Formula, Symmetry, System, Theory, Remark, Result, lab value
MgPdZn₂, "Fm3̄m, no. 225", -, DFT (PBEsol), -, volumetric mass density 7.374 g/cm³; mean nearest-neighbour (NN) spacing 2.674 angstrom; lattice parameter a 6.176 angstrom; mean distance d_avg of the 8 nearest atoms from the Pd site 2.674 angstrom, -
Cu₂FeSe₃, "P6̄m2, no. 187", -, r2SCAN meta-GGA, not the ground state; doubtful: it includes the strain energy of another functional's geometry, formation energy from the elements -0.11 eV per atom, -
SnSiWO₆, "R3, no. 146", +1.5% uniaxial strain along [0001], DFT (PBE), -, atomic volume 13.4 Å³/atom, -
cubic Ti₂C, -, +1.5% biaxial strain in the (001) plane, PET-OMat-S (machine-learned potential), -, total energy per atom referenced to zero strain 2.503 meV atom⁻¹; mean in-plane stress (negative in compression) 1.901 GPa, -
MgZnGe₂O₆, "R3, no. 146", -, DFT (PBE), -, calculated E_g^dir 3.416 eV, -
LiFe₂IO₆, "P3̄1m, no. 162", -, r2SCAN meta-GGA, -, largest local spin magnetic moment μ_spin 4.020 μB, -
TiTa₅Al₂C₄, "P3m1, no. 156", -, PET-MAD-S 1.6 (machine-learned potential), without LO-TO splitting, ω_max(Γ) 662 1/cm, -
stannite Cu₂CdGeSe₄, -, -3.6% biaxial strain in the (001) plane, DFT (PBEsol), -, total energy per atom referenced to zero strain 13.88 meV atom⁻¹, -
PbGe, "F4̄3m, no. 216", on the lattice of SnGe, DFT (PBEsol), -, bulk elastic modulus 66 GPa, -
Li2TaNbO6, R3, "+1.6% uniaxial strain along [11-20], other dimensions held", HSE06@PBE, -, calculated electronic band gap 5.39 eV, -
ScGa₂BN₄, "P3m1, no. 156", -, r2SCAN meta-GGA, -, formation energy from the elements -0.74 eV per atom, -
B3 AlSb, -, -, DFT (PBEsol), -, volumetric mass density 4.236 g/cm³; mean nearest-neighbour (NN) spacing 2.665 angstrom; lattice parameter a 6.156 angstrom; mean distance d_avg of the 4 nearest atoms from the Sb site 2.665 angstrom, "density 4.26 g/cm³ (300 K), a = 6.135 Å (zinc blende)"
Ni4Si3Ge, Pm, -3.6% biaxial strain in the (010) plane, DFT (PBEsol), doubtful, total energy per atom referenced to zero strain 15.81 meV atom⁻¹, -
ordered Ge₀.₂₅Si₀.₇₅O₂, "Cmmm, no. 65", -, rSCAN, -, calculated electronic band gap 4.65 eV, -
CSnO₄, "R3̄m, no. 166", at 8 GPa, DFT-LDA, doubtful, average DOS within approximately ±0.4 eV of the Fermi level 0.321 states/eV per atom, -
Heusler AuAgZn₂, -, -, PBE+SOC, -, calculated electronic band gap 0.00 eV, -
OsGe, "P2₁3, no. 198", -, DFT (PBEsol), -, lowest optical-branch frequency at the BZ center (negative for an imaginary mode) 95.61 1/cm, -
perovskite RbMnF₃, -, +1% biaxial strain in the (001) plane, CHGNet 0.3.0 (machine-learned potential), -, atomic volume 16.1 Å³/atom, -
Co₂FeMg, "Fm3̄m, no. 225", -, r2SCAN meta-GGA, -, magnetization M 1.34 Bohr magnetons per atom, -
hexagonal Na₂CO₃, -, -, HSE06@PBE, -, calculated E_g^dir 4.953 eV, -
SnSi₂Ge₃, "P3m1, no. 156", +1% biaxial strain in the (0001) plane, DFT (PBEsol), -, average DOS within approximately ±0.2 eV of the Fermi level 0.049 states/eV per atom; total energy per atom referenced to zero strain 2.135 meV atom⁻¹; mean in-plane stress (negative in compression) 1.475 GPa, -
Pt₃PdGeSi₃, "Pm, no. 6", +1% biaxial strain in the (010) plane, rev-vdW-DF2, -, atomic volume 15.8 Å³/atom, -
HfNBr, -, "2D slab, +2% biaxial strain in its plane", DFT (PBEsol), -, mean nearest-neighbour (NN) spacing 2.335 angstrom; separation of the outermost nuclei along the surface normal 5.748 angstrom; min. N–1NN distance 2.135 angstrom; maximum first-shell N–neighbour separation r_max 2.157 angstrom, -
Ti2NbN3, C2/m, +1.2% shear strain between [010] and [100], DFT-LDA, -, mean nearest-neighbour (NN) spacing 2.093 angstrom; min. N–1NN distance 2.069 angstrom; maximum first-shell N–neighbour separation r_max 2.157 angstrom, -
Ni2In3V3O14, P31m, -, PBE+U, -, formation energy from the elements -1.65 eV per atom, -
PaCl₄, "I4₁/amd, no. 141", -, MACE-MPA-0 (machine-learned potential), without LO-TO splitting, ω_max(Γ) 283 1/cm, -
HfGe₅N₈, "I4̄, no. 82", -, PET-MAD-S 1.6 (machine-learned potential), -, formation energy from the elements -0.35 eV per atom, -
rutile (TiO₂), -, -, DFT (PBEsol), -, harmonic average of the effective mass of holes over crystal directions 3.613 mₑ, "TiO2 (anatase, I41/amd): hole mass 0.8 m_e"
rock-salt CaO, Fm-3m, -, WC, -, calculated E_g^dir 3.914 eV, "smallest direct gap 6.88 eV (NaCl type, single crystal, 2 K, direct gap at X point)"
La₂TiMnS₆, "Fm3̄m, no. 225", -, DFT (PBEsol), doubtful, spin polarization around the Fermi energy -18.04 %, -
TlAlF₄, "I4/mcm, no. 140", -, DFT (PBE), -, harmonic average of the effective mass of holes over crystal directions 1.329 mₑ, -
ordered W₀.₂₅Mo₀.₇₅O₃, -, "2D slab, +2% biaxial strain in its plane", GLLB-SC, -, conduction-band effective mass 0.82 mₑ, -